First-principles data

With GGA-PBEsol, we obtain for the (11-20) surface of rhombohedral InGa2Al2P5 [R3m] (d_slab = 7.8 Å) an E_surf of 0.82 J m-2. With SevenNet-0 (machine-learned potential), we obtain for the (100) surface of Ti3Nb [I4/mmm] (8.0 Å film) an E_surf of 1.79 J m-2. Calculations on the (0001) surface of hcp Fe [P63/mmc] (d_slab = 5.8 Å) with GGA-PBE (remark: doubtful) yield an E_surf of 2.83 J m-2. In the lab, Fe (phase not stated) shows a mean surface energy of 1.95 J/m² (crystal-vapour). Calculations on the (11-20) surface of hexagonal Cs2GeCS [P-6m2] (d_slab = 7.1 Å) with GGA-PBE (remark: doubtful: it includes the strain energy of another functional's geometry) yield an E_surf of -0.57 J m-2.